Compound & Space group & System & Theory & Result & observed \\
\hline
NiTiCl6 & R3 & -1.5% biaxial strain in the (0001) plane & rev-vdW-DF2 & unit-cell parameter a 5.890 Å; cell parameter along the c axis 17.20 Å; theoretical density 3.077 g cm⁻³; mean NN distance 2.349 Å; minimum first-shell coordination distance d$_{min}$ of Ti 2.346 Å; longest center-to-vertex distance in the Ti coordination polyhedron 2.347 Å & - \\
Si$_3$Se$_2$O$_4$ & C2 & - & PBE & unit-cell parameter a 5.296 Å; b-axis lattice constant 10.44 Å; cell parameter along the c axis 5.921 Å; theoretical density 3.112 g cm⁻³; mean NN distance 1.776 Å; conventional unit-cell parameter β 92.99 degrees & - \\
L1₁-ordered PtCu & - & - & PBEsol & unit-cell parameter a 2.704 Å; cell parameter along the c axis 12.71 Å; theoretical density 16.02 g cm⁻³; mean NN distance 2.631 Å & a = 2.7, c = 12.9 Å (L1_1 (rhombohedral, ordered)); PtCu (rhombohedral mineral, R-3m): density 15.63 g/cm³ (calculated from X-ray cell) \\
TaSbO$_5$ & I4mm & under an applied pressure of 5 GPa & PBE & unit-cell parameter a 5.312 Å; cell parameter along the c axis 9.019 Å; theoretical density 4.995 g cm⁻³; mean NN distance 1.893 Å; minimum first-shell coordination distance d$_{min}$ of Ta 1.840 Å; longest center-to-vertex distance in the Ta coordination polyhedron 1.919 Å & - \\
ScInGa$_2$O$_6$ & R3 & -1.5% (0001) biaxial strain & PBEsol & unit-cell parameter a 5.108 Å; cell parameter along the c axis 14.20 Å; theoretical density 6.138 g cm⁻³; mean NN distance 1.962 Å; minimum first-shell coordination distance d$_{min}$ of Sc 2.027 Å; longest center-to-vertex distance in the Sc coordination polyhedron 2.185 Å & - \\
ordered Zr$_{0.25}$Ti$_{0.75}$O$_2$ & P$\bar{4}$m2 & - & PBE & unit-cell parameter a 3.853 Å; cell parameter along the c axis 9.978 Å; theoretical density 4.067 g cm⁻³; mean NN distance 1.978 Å & - \\
roquesite (copper indium disulfide) & - & - & PBE & unit-cell parameter a 5.578 Å; cell parameter along the c axis 11.24 Å; theoretical density 4.607 g cm⁻³; mean NN distance 2.378 Å & a = 5.523 Å (chalcopyrite), density 4.8 g/cm³ (roquesite, given as specific gravity) \\
cubic double perovskite ScPb$_2$SbO$_6$ & - & - & PBE & unit-cell parameter a 8.191 Å; theoretical density 8.183 g cm⁻³; mean NN distance 2.191 Å; minimum first-shell coordination distance d$_{min}$ of Sb 2.003 Å; longest center-to-vertex distance in the Sb coordination polyhedron 2.003 Å & a = 8.105 Å (double perovskite) \\
ordered YSc$_{0.5}$In$_{0.5}$N$_2$ & R$\bar{3}$m & - & PBEsol & unit-cell parameter a 3.354 Å; cell parameter along the c axis 32.17 Å; theoretical density 6.256 g cm⁻³; mean NN distance 2.338 Å & - \\
SnPtS$_4$ & - & atomically thin sheet & PBE & unit-cell parameter a 3.638 Å; b-axis lattice constant 6.286 Å; mean NN distance 2.437 Å; vertical distance between the top and bottom atoms 2.810 Å; minimum first-shell coordination distance d$_{min}$ of S 2.406 Å; longest center-to-vertex distance in the S coordination polyhedron 2.588 Å & - \\
ReSb$_4$ & P$\bar{1}$ & - & PBEsol & unit-cell parameter a 6.340 Å; b-axis lattice constant 7.052 Å; cell parameter along the c axis 7.099 Å; theoretical density 8.589 g cm⁻³; mean NN distance 2.647 Å; minimum first-shell coordination distance d$_{min}$ of Re 2.627 Å & - \\
Ba$_2$CuO$_2$Te & P4/mmm & - & PBE & unit-cell parameter a 4.149 Å; cell parameter along the c axis 7.991 Å; theoretical density 6.010 g cm⁻³; mean NN distance 2.564 Å; minimum first-shell coordination distance d$_{min}$ of Ba 2.752 Å; longest center-to-vertex distance in the Ba coordination polyhedron 2.752 Å & - \\